First-principles data

Task: estimate the revPBE0 result for Cd3Zn3S5Te [P3m1].
Answer: calculated band gap 1.24 eV

Task: estimate the r2SCAN result for ZnIn2SnP4 [I-42m].
Answer: ΔHf -0.32 eV per atom

Q: What does HSE06 give for half-Heusler TaIrGe?
A: The average volume per atom is 17.7 A^3/atom.

Task: estimate the PET-OMAD-S+D3(BJ) (machine-learned potential) result for AgTaCl6 [R-3] (under biaxial strain of +0.75% in the (0001) plane).
Answer: minimum optical phonon frequency ω_min at the Γ point (imaginary modes negative) 53.47 cm-1